{"formula": "tetragonal BaMgSiSn2", "sg": "I-4m2, tetragonal", "case": "in the unit cell of BaMgGaSn2", "xc": "MS2", "average DOS within approximately ±0.2 eV of the Fermi level [states/eV per atom]": 0.301}
{"formula": "tetragonal Mg2PdAg", "sg": "P4/mmm, tetragonal", "xc": "SCAN+rVV10", "average DOS within approximately ±0.2 eV of the Fermi level [states/eV per atom]": 0.322}
{"formula": "orthorhombic ScPtZn", "sg": "Cmcm, orthorhombic", "xc": "HSE03", "average DOS within approximately ±0.2 eV of the Fermi level [states/eV per atom]": 0.417}
{"formula": "tetragonal Ru2ZnP", "sg": "P4/mmm, tetragonal", "xc": "rev-vdW-DF2", "average DOS within approximately ±0.2 eV of the Fermi level [states/eV per atom]": 0.695, "average electron speed at the Fermi level [10⁵ m/s]": 3.657}
{"formula": "Nb2VMo", "sg": "F-43m", "xc": "DFT (LDA)", "average DOS within approximately ±0.2 eV of the Fermi level [states/eV per atom]": 1.110, "average electron speed at the Fermi level [10⁵ m/s]": 5.206}
{"formula": "Ti3Te5Se", "sg": "R3", "xc": "HSE06+D3(BJ)", "average DOS within approximately ±0.2 eV of the Fermi level [states/eV per atom]": 0.294}
{"formula": "rhombohedral lithium indium telluride", "sg": "R-3m, rhombohedral", "case": "in the unit cell of LiLuTe2", "xc": "LDA (VWN)", "average DOS within approximately ±0.2 eV of the Fermi level [states/eV per atom]": 0.335, "average electron speed at the Fermi level [10⁵ m/s]": 3.200}
{"formula": "tetragonal TaMoVCrC2", "sg": "P4mm, tetragonal", "case": "-1% uniaxial strain parallel to [110]", "xc": "MS2", "average DOS within approximately ±0.2 eV of the Fermi level [states/eV per atom]": 0.507}